First-principles data

Fe<sub>2</sub>O(SO<sub>4</sub>)<sub>2</sub> [C2/m]; r2SCAN+U+rVV10; ΔH<sub>f</sub> -1.60 eV per atom
CoV2O5 [C2/c]; r2SCAN+U; ΔH<sub>f</sub> -2.15 eV per atom
Zn2BeO3 [P63mc]; r2SCAN meta-GGA; ΔH<sub>f</sub> -2.04 eV per atom
CaSnGe6Se8 [Immm]; r2SCAN+rVV10; ΔH<sub>f</sub> -0.44 eV per atom
LiBC<sub>2</sub>O<sub>6</sub> [C2]; r2SCAN meta-GGA; ΔH<sub>f</sub> -1.83 eV per atom
NiZn<sub>2</sub>As<sub>2</sub>Br<sub>2</sub> [P-3m1]; r2SCAN+rVV10; ΔH<sub>f</sub> -0.42 eV per atom
Rb<sub>3</sub>Mg<sub>4</sub>Ga<sub>4</sub>NOF<sub>24</sub> [Cm]; r2SCAN meta-GGA; ΔH<sub>f</sub> -3.04 eV per atom
Fe2GeSi [P21]; r2SCAN meta-GGA; ΔH<sub>f</sub> -0.05 eV per atom
Zn3MoO6 [Pban]; r2SCAN meta-GGA; ΔH<sub>f</sub> -1.73 eV per atom
AlCrO4F [Pnnm]; r2SCAN+rVV10; ΔH<sub>f</sub> -2.51 eV per atom
double perovskite barium lutetium tantalate, no spin; HSE06 hybrid DFT; ΔH<sub>f</sub> -3.29 eV per atom
ZrMoO<sub>5</sub> (zirconium molybdenum oxide) [P2<sub>1</sub>/c]; r2SCAN meta-GGA; ΔH<sub>f</sub> -2.78 eV per atom
V<sub>2</sub>Si (vanadium silicide) [I4/mmm]; r2SCAN meta-GGA; ΔH<sub>f</sub> -0.46 eV per atom
V<sub>2</sub>SiSe<sub>5</sub> [R-3m]; r2SCAN+rVV10; ΔH<sub>f</sub> -0.68 eV per atom
Sr2GaTaO6 [I4/m]; r2SCAN meta-GGA; ΔH<sub>f</sub> -3.05 eV per atom
AuInMoS4 [P2]; r2SCAN+rVV10; ΔH<sub>f</sub> -0.66 eV per atom
InTi<sub>2</sub>RuO<sub>5</sub> (indium titanium ruthenium oxide) [Pm]; r2SCAN+U; ΔH<sub>f</sub> -2.48 eV per atom
Au<sub>2</sub>Al<sub>3</sub>Si<sub>5</sub> (gold aluminum silicide) [P2<sub>1</sub>/m]; r2SCAN meta-GGA; ΔH<sub>f</sub> -0.16 eV per atom
NiAuSn2Bi4 [P3m1], no spin; r2SCAN+rVV10; ΔH<sub>f</sub> -0.07 eV per atom
NiMo<sub>3</sub>Te<sub>4</sub> (nickel molybdenum telluride) [P1]; r2SCAN+rVV10; ΔH<sub>f</sub> -0.25 eV per atom
Ni<sub>2</sub>InAlO<sub>5</sub> (nickel indium aluminum oxide) [C2]; r2SCAN+U; ΔH<sub>f</sub> -1.99 eV per atom
YTiN<sub>2</sub> (yttrium titanium nitride) [P1]; r2SCAN meta-GGA; ΔH<sub>f</sub> -1.88 eV per atom
MnPd<sub>4</sub>H (manganese palladium hydride) [Amm2]; r2SCAN meta-GGA; ΔH<sub>f</sub> -0.29 eV per atom
Nb<sub>2</sub>VTe<sub>4</sub> (niobium vanadium telluride) [P2<sub>1</sub>/m]; r2SCAN+rVV10; ΔH<sub>f</sub> -0.55 eV per atom
YMnCoSi2 [I-4m2]; r2SCAN meta-GGA; ΔH<sub>f</sub> -0.67 eV per atom
Cs<sub>4</sub>LiInSn<sub>3</sub> intermetallic [Cc]; r2SCAN meta-GGA; ΔH<sub>f</sub> -0.38 eV per atom
ZrV<sub>2</sub>O<sub>5</sub> (zirconium vanadium oxide) [Cmcm]; r2SCAN+U+rVV10; ΔH<sub>f</sub> -2.95 eV per atom
AgCu2PO4 [P1]; r2SCAN+rVV10; ΔH<sub>f</sub> -1.34 eV per atom
Ca<sub>2</sub>WAl intermetallic [P4/nmm]; r2SCAN meta-GGA; ΔH<sub>f</sub> 0.19 eV per atom
SrCa<sub>2</sub>BiN<sub>3</sub> (strontium calcium bismuth nitride) [I-42m]; r2SCAN meta-GGA; ΔH<sub>f</sub> -0.74 eV per atom
Hf<sub>6</sub>Zr<sub>2</sub>C (hafnium zirconium carbide) [Fm-3m]; r2SCAN meta-GGA; ΔH<sub>f</sub> -0.16 eV per atom
Ta2MnC [P63/mmc]; r2SCAN meta-GGA; ΔH<sub>f</sub> -0.34 eV per atom